Simulation summary

| Crystal | System | Method | Remark | ΔE/A [meV/Å²] |
|---|---|---|---|---|
| ML SnSe2/ML Al2Se3 vdW heterostructure (Al2Se3 in the polar α-In2Se3 phase) | 1×1 on 1×1 supercell, polar layer strained to match, on reversing its polarization from pointing away from SnSe2 to pointing toward it | optB86b-vdW | not checked against measurements; rough, as the gap is nearly or fully closed; sensitive to the choice of valence shells | 0.42 |